We ran PBEsol on Hf2VPtSi4 (space group Pm, No. 6) (+2% axial strain in the [100] direction) and found that its density of states within about 0.2 eV of the Fermi level is 0.453 states/eV per atom. We ran r2SCAN on TiCu2Al (space group P4/mmm, No. 123) and found that its density of states within about 0.2 eV of the Fermi level is 0.806 states/eV per atom, its mean Fermi velocity is 3.500 10⁵ m/s, its shear modulus (Hill average) is 54.22 GPa, its Young's modulus (Hill average) is 144.1 GPa, its elastic constant C11 is 226.1 GPa and its elastic constant C12 is 67.94 GPa.